We ran r2SCAN on wurtzite-structure Al0.75Sc0.25N containing 8.33 at.% zinc and 8.33 at.% titanium relative to total cations (fully relaxed, single Al28Sc12Ti4Zn4N48 SQS) (remark: the same calculation in r2SCAN+rVV10 missed its lab check) and found that its electromechanical coupling coefficient k_t² is 16.1 %.